Simulation summary

Within HISS, a silicon dangling bond back-bonded to three carbon atoms near the interface of SiO₂ on the polar basal faces of 4H-SiC (model #3) (0.6 Å into the 4H-SiC from interface 1, the Si face, (0001), of 4H-SiC against SiO2, total charge +1, reaction: Si-H + H on an anion → bare Si + H2) (remark: one path at one site in one model; the reactants have a lower arrangement; the same calculation in HSE06 missed its lab check) is found to have an energy of the initial state relative to the neutral dangling bond alone, H2 in the gas and a hole at the valence edge of 4H-SiC of -2.38 eV.